Calculated properties

Crystal	Case	Functional	Remark	Result
amorphous SiO₂ with 4.1 OH/nm²	reaction O-H* + Mo(NtBu)2(NMe2)2 → O-Mo(NtBu)2(NMe2)* + HNMe2 (Mo(NtBu)2(NMe2)2 = bis(tert-butylimido)bis(dimethylamido)molybdenum) at a full inhibitor layer of acetic acid (bound by AcOH + OH* → C2H3O2* + H2O; 3.4 per nm²), 1.45 nm² supercell	ωB97M-V//r2SCAN+rVV10	not checked against measurements; an unconfirmed saddle; one patch of a glass that a learned potential made; the slab has a lower form	transition-state energy (relative to the separated reactants) -0.30 eV; activation barrier (from the adsorbed state) 0.67 eV
first transition state in the aqueous cleavage of the Si-O bond of Si(CH3)2(OH)-OSiH3 (a cluster model of a low-k organosilicate) by acid hydrolysis with H3O⁺	3 further explicit waters, etchant at 1 mol/L, associative path; at this point: Si-O forms and H transfer	ωB97M-V/SMD//B3LYP-D4	-	Si-O Wiberg bond order (bond to the leaving group) 0.47; intrinsic atomic orbital charge on the central Si 1.65 e; intrinsic atomic orbital charge on the leaving O -0.86 e; Si-O Wiberg bond order (forming bond) 0.23